Simulation summary

Ag_5/4H-SiC(0001) with each topmost Si atom capped by one H, putative global minimum, unreacted with the surface; DFT (PBEsol) (remark: the same calculation in r2SCAN+rVV10 missed its lab check; a cluster changed between flat and heaped in this method; the flat form isn't level); per-atom dissociation energy of the supported cluster into isolated adatoms: 1.20 eV; adatom detachment energy (one atom, final state an isolated adatom): 1.41 eV; excess energy per atom relative to the bulk metal: 1.49 eV; average energy per atom needed to remove all atoms of the cluster from the surface to vacuum as free atoms: 1.60 eV; dissociation energy into adsorbed 3-atom and 2-atom clusters: 1.40 eV
amorphous 3:2:1 indium-gallium-zinc oxide, O atom (bonded to 2 In, 1 Ga and 1 Zn; 3.53 Å from the defect) at an O vacancy holding one H (charge -1; as H on metal; the missing O was bonded to 2 In and 2 Ga; nearest metals Ga at 2.0 Å, In at 2.1 Å, In at 2.2 Å, Ga at 2.2 Å and In at 3.5 Å); DFT (r2SCAN) (remark: such values missed their lab check; a learned potential made the glass; metals trap two of the electrons, and in HSE06 such forms are almost never as stable as charge +1; the sign means little, as η is near 1); ¹⁷O quadrupolar coupling constant C_Q: 2.26 MHz; asymmetry parameter η of the electric field gradient tensor: 0.97
bare Mo(110), Ge atom (in GeH; bonded to H, and to 4 Mo of the surface) of reacted GeH4 (split into GeH (on Mo) and 3 × H (on Mo)), coverage 0.89 per nm²; r2SCAN ΔSCF on r2SCAN+rVV10 geometries (remark: its lab check passed, but had no case like this; a 3p hole stands in for the 3d one; other products may be lower); EB(Ge 3d5/2) (EF = 0, calibrated to one experimental line): 28.39 eV
amorphous 2:1:2 indium-gallium-zinc oxide, O atom (bonded to 4 In; 2.47 Å from the defect) at an O vacancy (charge +2; the missing O was bonded to 3 In; nearest metals In at 2.5 Å, In at 2.5 Å, In at 2.5 Å, In at 3.3 Å and Zn at 3.4 Å); HSE06 on r2SCAN geometries (remark: such values missed their lab check; a learned potential made the glass; includes a lasting rearrangement of the glass); ¹⁷O quadrupolar coupling constant C_Q: 2.94 MHz
aqueous [NbO(C2H6O7P2)(OH)(H2O)2], distorted octahedral, singlet, ligand bound by 2 phosphoryl O, protonated at alcohol O and phosphoryl O ×2; ligand, in any protonation state: 1-hydroxyethane-1,1-diphosphonate; ωB97M-V/SMD//B3LYP-D4 with no outer waters; HOMO energy: -10.154 eV; lowest virtual orbital energy εL (possibly a diffuse state): 0.187 eV; continuum solvation energy: -216.6 kJ mol⁻¹; dipole magnitude: 13.27 D
clean (110) surface of W, reaction Mo(CO)6 → Mo(CO)5* + CO* (dissociative adsorption), A = 1.13 nm² per surface cell; r2SCAN+rVV10; ZPE correction to the activation barrier, relative to the adsorbed state: -0.02 eV; ZPE correction to the transition state energy, referenced to the separated reactants: -0.12 eV; ZPE correction to the adsorption energy of the unreacted adsorbed state: -0.10 eV; ZPE contribution to the overall reaction energy, from the separated reactants to the product: -0.09 eV
single gas-phase pair of neutral Nb and I atoms, lowest unrestricted SCF solution located; scalar-relativistic MP2 (remark: unlike r2SCAN's); difference between the numbers of majority- and minority-spin electrons at 0.6 Å: 2; difference between the numbers of majority- and minority-spin electrons at 1 Å: 0.00; difference between the numbers of majority- and minority-spin electrons at 1.1 Å: 0.00; difference between the numbers of majority- and minority-spin electrons at 1.5 Å: 2; difference between the numbers of majority- and minority-spin electrons at 1.6 Å: 2; difference between the numbers of majority- and minority-spin electrons at 1.8 Å: 2
dried a-SiO2 with strained, exposed Si and 1.4 × 10¹⁴ free OH groups per cm², band of the antisymmetric C-H stretch of CH3 bonded to Si (6 modes per cell) at the reacting site after the step O-H* + SiMe3(NMe2) → O-SiMe3* + HNMe2, in-plane cell area of 1.5 nm²; rev-vdW-DF2 (remark: such values missed their lab check in r2SCAN+rVV10; one small patch, and a learned potential made the glass; the product may have lower forms); intensity-weighted harmonic frequency ΣI_iω_i/ΣI_i: 3014 cm-1
amorphous Si4O5N2, reaction Si-O + NH3 → Si-NH2 + H-O of one molecule with one Si-O bond, at one 1.61 Å bond picked as typical, with the attacked Si bonded to 3 O and 1 N, and the leaving O to 2 Si at an angle of 131° to the bond; transition-state theory on r2SCAN+rVV10 (remark: not checked against measurements; a learned potential made the glass; the attacked bond doesn't fully break; no tunnelling or back reaction); log₁₀(k0/s⁻¹) at 25 °C, with the zero-point term absorbed into the prefactor k0: 15.1; log10 of the reaction rate constant k in s⁻¹ at 400 °C, starting from the molecular precursor state beside the bond: 0.8; lg r at 400 °C (reaction frequency r per bond in s⁻¹, gas uptake equilibrated at 1 bar): -9.6; log₁₀(k0/s⁻¹) at 400 °C, with the zero-point term absorbed into the prefactor k0: 14.1; log10 of the reaction rate constant k in s⁻¹ at 900 °C, starting from the molecular precursor state beside the bond: 6.2; lg r at 900 °C (reaction frequency r per bond in s⁻¹, gas uptake equilibrated at 1 bar): -3.4
gaseous AlMe3(OMe2), name: (dimethyl ether)trimethylaluminium; ωB97M-V//ωB97X-D3(BJ); C 2p character of the vertically ionized orbital: 77 %; Al 3p character of the vertically ionized orbital: 8 %; H 1s character of the vertically ionized orbital: 6 %; C 2s character of the vertically ionized orbital: 6 %; r_rms of the orbital vacated on vertical ionisation: 1.9 Å
Al_Hf substitutional defect in the TiN(001)/m-HfO2(010)/TiN(001) heterostructure with 7.5 O/nm² in excess, monoclinic HfO2 region, 3.4 Å away from the last atomic plane of the electrode at interface 1, bonded to 7×O, 9.4×10¹³ cm⁻²; hybrid DFT (HSE06) (remark: one site in one model; the defect moves or rebonds away from this site); number of electrons transferred from the defect to the electrode (Bader): -0.34; net Bader charge of the Al atom: 2.59 e
O on C's site in a stack of monoclinic HfO2(001) between TaC(001) electrodes, 4.4 Å inside the electrode from interface 1, at a site bonded to 6 Ta, 7.5×10¹³ per cm²; LAK (remark: one site in one model); net Bader charge of the O atom: -1.47 e